Calculated properties

Compound, Space group, Method, Result
K4IrO5, "I4, tetragonal", r2SCAN, rigidity modulus 17 GPa; elastic modulus 43 GPa
MnSi8As7S8, P1, r²SCAN+rVV10, D_calc 3.27 g/cm^3; E_hull (compound itself excluded from the hull) 177 meV/atom; cohesive energy Ec 3.96 eV atom⁻¹